Simulation summary

Compound	Case	Functional	Remark	(+1/-1) level's depth below the conduction band minimum [eV]
substitutional fluorine impurity (F_O) in an amorphous oxide of In and Ga in the atomic ratio 1:2	O site originally coordinated by Ga (1.83 Å) and two In (2.06 and 2.15 Å)	r2SCAN	a learned potential made the glass; not checked against measurements; one site in one model	-0.33
substitutional nitrogen impurity (N_O) in an amorphous oxide of In and Zn in the atomic ratio 1:3	at the oxygen site bound to zinc at 1.99 and 2.02 Å and to indium at 2.13 and 2.30 Å prior to defect formation	HSE06	a learned potential made the glass; not checked against measurements, and a related check on crystals missed; the RPA puts such levels lower in energy; one site in one model	1.15
one F atom replacing one O atom in amorphous In-Ga-Zn oxide (In:Ga:Zn atomic ratio 1:1:2)	local environment of the original O: Zn–O 1.94 and 2.00 Å, In–O 2.12 Å, Ga–O 2.14 Å	HSE06 (relaxed in HSE06)	a learned potential made the glass; not checked against measurements; one site in one model; includes a lasting rearrangement of the glass	-0.54
F on O's site in amorphous InGaZnO4 (cooled at 3 K/ps)	at an O site originally bonded to Ga at 1.88 Å, Zn at 2.02 Å, Zn at 2.10 Å, In at 2.29 Å	HISS	a learned potential made the glass; not checked against measurements; one site in one model; the ion has left its site, so it's more like an interstitial near a neutral vacancy	-0.40